{"compound": "Ru(0001) (clean surface)", "system": "surface Ru atom (bonded to H and 9 Ru, and to Al of the adsorbate; level with the adsorbate-free surface's top heavy atom; one of 3 alike) beside intact adsorbed AlH3(NMe3), θ = 0.99 nm⁻²", "method": "RPBE ΔSCF on r2SCAN+rVV10 geometries", "remark": "its lab check passed, but had no case like this", "Ru 3d5/2 core-level binding energy (CLBE, Fermi-level reference, aligned to one measured peak) [eV]": 279.75, "E_B(Ru 3d5/2) − E_B(substrate Ru 3d5/2) [eV]": -0.24}